a Ge dangling bond (backed by three O) near the interface of nitrided GeO2 on Ge(001), 5.1 Å into the amorphous GeO2 from interface 1, total charge 0, reaction: Ge• + H2O → Ge-OH + H by HISS (remark: one path at one site in one model; the released atom ends up bonded, not free; an end point may not be fully relaxed; the path dips below its end; not checked against measurements) -> ΔEFS vs. DB⁰ + H2O(g) -0.14 eV